trigonal Sn3S2Se (P-3m1) was studied in PET-MAD-S 1.6 (machine-learned potential), where its bulk modulus equals 53 GPa.

hexagonal BaGaBO3Cl2 (P6_3/m) was studied in SevenNet-l3i5+D3(BJ) (machine-learned potential), where its bulk modulus equals 43 GPa.

tetragonal PbSi4 (I-4m2) was studied in MACE-MPA-0 (machine-learned potential), where its bulk modulus equals 63 GPa.

Within MACE-MPA-0 (machine-learned potential), rhombohedral sodium bismuth sulfide (R-3m) (at 4.5 GPa) is found to have a bulk modulus of 60 GPa.

Within GGA-PBE, trigonal BeHgZn2S4 (P3m1) is found to have a bulk modulus of 66 GPa.

In experiments on GeO2 (P3221), the bulk modulus is 30.5 GPa (quartz). α-quartz germanium dioxide (P3_221) was studied in GGA-PBEsol, where its bulk modulus equals 38 GPa.

Within MACE-MPA-0 (machine-learned potential), tetragonal LaB5C (P4mm) is found to have a bulk modulus of 213 GPa.

Within PET-OMat-S (machine-learned potential), ZnNiSb2 (P-3m1) is found to have a bulk modulus of 72 GPa.

When Cu (Fm-3m) is measured, the bulk modulus is 137 GPa (fcc, 298 K). fcc copper was studied in revTPSS, where its bulk modulus equals 178 GPa.

Within PET-OMat-S (machine-learned potential), Pt2CoNiAl4 (P4/mmm) is found to have a bulk modulus of 172 GPa.

tetragonal KScSn2O6 (P4/mmm) was studied in CHGNet 0.3.0 (machine-learned potential), where its bulk modulus equals 162 GPa.

Within LDA, hexagonal SiGe (P-6m2) is found to have a bulk modulus of 86 GPa.

KBiSn2O6 (Amm2) was studied in SevenNet-l3i5 (machine-learned potential), where its bulk modulus equals 114 GPa.

When Fe (Im-3m) is measured, the bulk modulus is 168.3 GPa (isothermal). cubic iron (Fm-3m) was studied in GGA-PBE (remark: doubtful), where its bulk modulus equals 286 GPa.

Within GGA-PBE, orthorhombic Na4SbNbAs4 (I222) is found to have a bulk modulus of 23 GPa.

CrFe4 (C2/m) was studied in MACE-MPA-0 (machine-learned potential), where its bulk modulus equals 186 GPa.